Calculated properties

Task: estimate the DFT-r2SCAN result for hexagonal ordered Sr4NiGe0.5Si0.5 (P-6m2).
Answer: density 3.23 g cm⁻³, energy above the lowest-energy combination of other phases 71 meV/atom, energy of cohesion 2.95 eV/atom and total density of states (TDOS) at E_F 0.83 per eV per atom

Q: What does r²SCAN+rVV10 give for BeCO3·H2O (P1)?
A: The density is 2.13 g cm⁻³, the energy above the lowest-energy combination of other phases is 19 meV/atom and the energy of cohesion is 5.15 eV/atom.